Computed values

crystal	space group	system	method	remark	κL (⊥ c, 300 K) [W/(m K)]	lattice thermal conductivity along the c axis at 300 K [W/(m K)]
ZnInGaO4	R3m	Hf on Zn's site, ordered model, charge +2, no free-carrier scattering, 1e20 defects/cm³	PBEsol (partly with r²SCAN force constants) + T-matrix and Boltzmann transport	the same calculation in r2SCAN missed its lab check on dopants that give free carriers; the defect's scattering is probably a little low; the real, disordered material conducts heat much less well	19.7	15.7